hexagonal Nb$_3$S$_4$ (space group P6$_3$/m), Zr incorporated on the Nb sublattice, 1/12 substitution by DFT-r2SCAN => near-Fermi-level density of states (DOS, window half-width ≈ 0.4 eV) 0.337 states/eV per atom
tetragonal CrIr$_2$Rh (space group I4/mmm), (100) face, film thickness 5.7 Å by DFT (LDA) (remark: doubtful: it includes the strain energy of another functional's geometry) => surface energy σ 3.8 J/m2